Calculated properties

[r2SCAN] CuNa2KO2 (space group I4mm): energy of formation = -1.2 eV per atom
[WC] Sn3S2Se (space group P-3m1) (remark: doubtful: it includes the strain energy of another functional's geometry): energy of formation = -0.4 eV per atom
[PBEsol] ZrLi2TeO6 (space group R3): energy of formation = -2.1 eV per atom
[PBE] Ga3N2Sb (space group P63mc) (remark: doubtful: it includes the strain energy of another functional's geometry): energy of formation = -0.1 eV per atom
[SCAN] K2SbNbO6 (space group P4/mmm) (remark: doubtful: it includes the strain energy of another functional's geometry): energy of formation = -2.3 eV per atom
[PET-OMAD-S (machine-learned potential)] ordered CdS0.5Se0.5 (space group Cm): energy of formation = -0.6 eV per atom
[PBEsol] ZrCu2CaS4 (space group Pc): energy of formation = -1.2 eV per atom
[PBE] Al2TiSc3O9 (space group P4/mmm) (remark: doubtful: it includes the strain energy of another functional's geometry): energy of formation = -2.8 eV per atom